MnAl3 [I4/mmm], (111) surface | r2SCAN | surface energy per unit area: 1.12 J m⁻²
NaBa3O [Amm2], (001) surface | r2SCAN | surface energy per unit area: 0.23 J m⁻²